We ran OFR2 on Sr4BiAs [Cmcm] and found that its formation enthalpy is -0.9 eV per atom.
We ran r²SCAN on CsRbCd2P2 [P-3m1] and found that its formation enthalpy is -0.5 eV per atom.
When GePtO4 [I41md] is calculated with r2SCAN+rVV10, the formation enthalpy is -1.3 eV per atom.
We ran r2SCAN+SOC on Sr2SeF2 [I4/mmm] and found that its formation enthalpy is -3.4 eV per atom.
We ran PET-OMAD-S (machine-learned potential) on GaAlTe3 [R32] and found that its formation enthalpy is -0.2 eV per atom.
We ran BLYP on LaIrNi [Imma] (remark: doubtful: it includes the strain energy of another functional's geometry) and found that its formation enthalpy is -0.6 eV per atom.
When CsPbBiI6 [P312] is calculated with PET-MAD-S 1.6 (machine-learned potential), the formation enthalpy is -1.0 eV per atom.
When ZrNb3C2N2 [P4/mmm] is calculated with r2SCAN+SOC, the formation enthalpy is -1.0 eV per atom.